formula & case & theory & ¹⁴N NQCC [MHz] & Voronoi atomic spin population ρ [electrons] \\
\hline
beta-Si$_3$N$_4$ & Pt at the Si position, charge -3, spin 1/2, about C1 symmetry, nucleus: N with 2 Si at 1.66 to 1.67 Å and 1 Pt at 2.16 Å, 2.16 Å from the atom with the most spin & r2SCAN on HSE06 geometries & -2.53 & 0.192 \\